Within r2SCAN+rVV10, bayerite (aluminium hydroxide) is found to have an average electron effective mass of 0.45 m_0.

AmZn5 [P6/mmm] was studied in DFT-r2SCAN, where its L* equals 80, its CIE a* equals 3, its color parameter b* equals -1 and its chroma (C*_ab) equals 3.